First-principles data

Within rev-vdW-DF2, MoHCp(CO)3 adsorbed on Mo(110) precovered with 9.1 CO per nm² (1.75 nm² cell) is found to have a shortest adsorbate-surface Mo-Mo bond length of 2.88 Å, a d_min(C–Mo), adsorbate C to surface Mo of 2.12 Å, a d_min(O–Mo), adsorbate O to surface Mo of 2.13 Å, a d_min(H–Mo), adsorbate H to surface Mo of 1.87 Å, a longest molybdenum-carbon bond length in the adsorbate of 2.34 Å and a r(C–C) within the adsorbate of 1.43 Å.